PBE gives Ta7Ni [Pm-3] a magnetic moment of 0.00 μ_B/atom.

r²SCAN+rVV10 predicts that TlCuMn2Te4 [Ima2] has a magnetic moment of 1.01 μ_B/atom.

r²SCAN+rVV10 predicts that PbEu3Se4 [Pmmm] (remark: the magnetic order is undecided) has a magnetic moment of 2.62 μ_B/atom.

r2SCAN gives TlCu2I3 [Cmcm] a magnetic moment of 0.00 μ_B/atom.

r2SCAN predicts that Co5Ni3 [P63/mmc] has a magnetic moment of 1.43 μ_B/atom.

PBE predicts that MgTeO3 [P63mc] has a magnetic moment of 0.00 μ_B/atom.

r2SCAN gives Li9Sn2Si [P-3m1] a magnetic moment of 0.00 μ_B/atom.

r²SCAN+rVV10 gives CsAuUTe3 [Cmcm] (remark: the magnetic order is undecided) a magnetic moment of 0.00 μ_B/atom.

r2SCAN gives Rb2KIrO6 [Fm-3m] a magnetic moment of 0.00 μ_B/atom.

PBE predicts that SmMo2SiC [Cmcm] (remark: 4f moments left out) has a magnetic moment of 0.00 μ_B/atom.

r²SCAN+rVV10 predicts that Pb3(PF6)F5 [Amm2] has a magnetic moment of 0.00 μ_B/atom.

r2SCAN gives ordered Mg0.8Zn0.2Zr [P4mm] a magnetic moment of 0.02 μ_B/atom.

PBE gives double perovskite Ca3TeO6 a magnetic moment of 0.00 μ_B/atom.

r2SCAN gives AcSCl [Pca21] a magnetic moment of 0.00 μ_B/atom.

PBE gives ordered Cs0.5Na0.5CrS2 [Imma] a magnetic moment of 0.75 μ_B/atom.

r2SCAN gives CsRbMgBr2Cl2 [Pnma] a magnetic moment of 0.00 μ_B/atom.